Calculated properties

monoclinic Mo5VTa6C2N6 [Cm], dopants on nearby sites by DFT-r2SCAN → d_min(V–V) 2.783 Å
triclinic VMn7B8 [P-1], middle impurity pair by DFT-r2SCAN → d_min(V–V) 4.016 Å